Crystal, Case, Method, Remark, "Infrared band strength per cell, summed over the two in-plane axes [km/mol]"
α-cristobalite SiO2(101) with 4.9 single silanols per nm², "band of the bend of CH bonded to two C and Hf (mixed with the bend of OH bonded to Si; skeletal bend at CH bonded to two C and Hf; the 5th highest in wavenumber of 5 such; 9 modes per cell) at the reacting site after the step O-Hf(C5H5)2Cl* + H2O → O-Hf(C5H5)2(OH)* + HCl (earlier: HfCp2Cl2 binds at O-H and loses Cl as HCl), 1.6 nm² cell", PBEsol, "not checked against measurements; another conformer than in r2SCAN+rVV10; the product may have lower forms; rough, from few k-points", 830